Simulation summary

Task: estimate the DFT (r2SCAN) result for CsCu2P in I41/amd (at 2 GPa) (remark: doubtful).
Answer: hole mass (harmonic mean over directions) 0.811 m_e

Q: What does r2SCAN+SOC give for SnHg<sub>3</sub>S<sub>4</sub> in P-43m ((001)-plane biaxial strain: +2%, cell clamped out of plane) (remark: doubtful)?
A: The hole mass (harmonic mean over directions) is 0.997 m_e.

Task: estimate the DFT (LDA) result for C<sub>18</sub>H<sub>10</sub>Cl<sub>2</sub>O<sub>2</sub>S<sub>2</sub> in P-1 (pressure: 4 GPa) (remark: doubtful).
Answer: hole mass (harmonic mean over directions) 2.708 m_e

Q: What does AK13 give for Zn3STe2 in Imm2?
A: The hole mass (harmonic mean over directions) is 0.364 m_e.

Task: estimate the HSE06+D3 result for 1T-platinum disulphide in P-3m1 (+1% (10-10) biaxial strain) (remark: doubtful).
Answer: hole mass (harmonic mean over directions) 0.599 m_e

Task: estimate the DFT (r2SCAN) result for CaRuO<sub>4</sub> in I4<sub>1</sub>/amd (-2% (001) biaxial strain).
Answer: hole mass (harmonic mean over directions) 3.033 m_e, largest spin moment on one atom 1.070 μB, energy relative to the unstrained cell 6.240 meV/atom and mean in-plane stress, positive in tension -3.216 GPa

Q: What does DFT-PBEsol give for Ca<sub>5</sub>Bi<sub>2</sub>O<sub>2</sub> in P4/mmm?
A: The hole mass (harmonic mean over directions) is 0.172 m_e.

Task: estimate the optPBE-vdW result for Cd2Mg5S4Se3 in R3m.
Answer: hole mass (harmonic mean over directions) 0.487 m_e

Task: estimate the DFT-PBEsol result for MgZn<sub>3</sub>STe<sub>3</sub> in R3m.
Answer: hole mass (harmonic mean over directions) 0.250 m_e, shear modulus (Hill average) 19.27 GPa, Young's modulus (Hill average) 51.18 GPa, elastic constant C11 78.84 GPa and elastic constant C12 34.32 GPa

Task: estimate the HSE06+D3 result for GeBrF<sub>3</sub> in Cmc2<sub>1</sub> (pressure: 3 GPa) (remark: doubtful).
Answer: hole mass (harmonic mean over directions) 2.539 m_e

Q: What does AM05 give for CaO<sub>6</sub>Br<sub>2</sub> in C2/c?
A: The hole mass (harmonic mean over directions) is 1.892 m_e.

Q: What does DFT-PBEsol give for CaAl<sub>2</sub>ZrO<sub>6</sub> in P4/mmm (at the lattice parameters of SrAl<sub>2</sub>ZrO<sub>6</sub>)?
A: The hole mass (harmonic mean over directions) is 0.788 m_e.